Task: estimate the DFT-r2SCAN result for L21 Ni2HfGa.
Answer: density 11.11 g/cm³, cohesive energy 5.18 eV/atom and states at Fermi level 0.68 per eV per atom

Task: estimate the DFT-r2SCAN result for LiPd2F5 in P2_1/m.
Answer: density 4.53 g/cm³, energy above competing phases 85 meV/atom and cohesive energy 3.54 eV/atom

Task: estimate the DFT-r2SCAN result for LaMg2H7 in P4_12_12.
Answer: density 3.06 g/cm³, energy above competing phases 133 meV/atom and cohesive energy 2.67 eV/atom
Experiment gives it a density of 3.349 g/cm³.

Task: estimate the r²SCAN+U result for MgFeGe2O6 in C2/c.
Answer: computed least direct gap 1.30 eV

Q: What does DFT-PBE give for SrFe2Ge2 in I4/mmm?
A: The formation energy is -0.27 eV per atom.

Q: What does DFT-PBE give for perovskite EuMoO3?
A: The shear modulus is 65 GPa and the Young's modulus is 174 GPa.

Q: What does DD-r²SCANH with spin-orbit coupling give for CsPO3 in Pnma?
A: The excess of the least direct gap over the band gap by DD-r2SCANH is 0.07 eV.

Task: estimate the DFT-r2SCAN result for CsKFe4O7 in F-43m.
Answer: volume 15.2 Å³ per atom

Q: What does DFT-r2SCAN give for Cu4MnSe4 in P-43m?
A: The density is 5.94 g/cm³, the energy above competing phases is 23 meV/atom, the cohesive energy is 3.55 eV/atom and the states at Fermi level is 0.38 per eV per atom.

Task: estimate the DFT-r2SCAN result for Na2LiBN2 in P4_2/mnm.
Answer: volume 12.7 Å³ per atom

Task: estimate the DFT-HSE06 result for Li4SrN2 in I41/amd.
Answer: volume 13.7 Å³ per atom

Q: What does DFT-r2SCAN give for Y2Co15Ni2 in C2/m?
A: The density is 8.21 g/cm³, the energy above competing phases is 1 meV/atom, the cohesive energy is 4.75 eV/atom and the states at Fermi level is 0.77 per eV per atom.

Task: estimate the r²SCAN+rVV10 result for Cs2Al2SiAs4 in Ibam.
Answer: net magnetic moment 0.00 μB per atom

Q: What does G0W0 from r²SCAN give for BaB2O4 in R-3c?
A: The computed excess of the least direct gap over the band gap by G0W0, before the exciton is 0.10 eV.

Task: estimate the DFT-r2SCAN result for Na2CuF5 in P4/m.
Answer: computed least direct gap 1.46 eV

Q: What does DFT-HSE06 give for Rb2ThI6 in Fm-3m?
A: The computed band gap is 3.81 eV.